DFT results

compound	space group	case	method	remark	result
alpha-alumina	-	Al-site vacancy, charge +3, spin 2, about C1 symmetry, nucleus: O with 4 Al at 1.89 to 2.05 Å, 4.46 Å from the atom with the most spin	DD-PBE0 on HSE06 geometries	a lower, rearranged state exists; the state is in doubt; the ground state is unsure	isotropic ¹⁷O hyperfine coupling a -10.4 MHz; axial ¹⁷O hyperfine coupling b (A∥ = a + 2b) -9.91 MHz; quadrupole coupling eQVzz/h of ¹⁷O -2.07 MHz; net spin on the atom (in its Voronoi cell) 0.228 electrons
IGZO (InGaZnO₄)	#10	Cr-for-Ga substitution, Ga and Zn ordered in rows, charge +2, spin 1/2, about Cs symmetry, nucleus: O with 1 Cr at 1.63 Å and 2 Zn at 2.16 Å, 1.63 Å from the atom with the most spin	PBEsol on HSE06 geometries	-	isotropic ¹⁷O hyperfine coupling a 2.89 MHz; axial ¹⁷O hyperfine coupling b (A∥ = a + 2b) 3.60 MHz; quadrupole coupling eQVzz/h of ¹⁷O -1.34 MHz; net spin on the atom (in its Voronoi cell) -0.053 electrons
alpha-quartz silica	-	N-for-O substitution, charge +1, spin 1, about C1 symmetry, nucleus: O with 2 Si at 1.58 to 1.63 Å, 2.66 Å from the atom with the most spin	PBEsol on HSE06 geometries	HSE06, which gave the structure, may spread the hole too far	isotropic ¹⁷O hyperfine coupling a -3.17 MHz; axial ¹⁷O hyperfine coupling b (A∥ = a + 2b) -3.58 MHz; quadrupole coupling eQVzz/h of ¹⁷O -4.58 MHz; net spin on the atom (in its Voronoi cell) 0.046 electrons
monoclinic HfO2	P21/c	C on O's site, charge +1, spin 1/2, on the O site with 3 Hf at a mean 2.08 Å, about C1 symmetry, nucleus: O with 4 Hf at 2.12 to 2.24 Å, 2.68 Å from the atom with the most spin	HSE06	-	isotropic ¹⁷O hyperfine coupling a -5.74 MHz; axial ¹⁷O hyperfine coupling b (A∥ = a + 2b) -2.02 MHz; quadrupole coupling eQVzz/h of ¹⁷O -0.86 MHz; field-gradient asymmetry η 0.46; net spin on the atom (in its Voronoi cell) 0.014 electrons; net s spin on the atom (in its PAW sphere) 0.001 electrons